DFT results

PET-MAD-S 1.6 (machine-learned potential) gives In$_4$NP$_2$As [R3m, no. 160] an enthalpy of formation of -0.17 eV per atom. DFT-HSE06 gives YSc$_2$C$_2$ [P$\bar{3}$m1, no. 164] a calculated bandgap of 0.00 eV.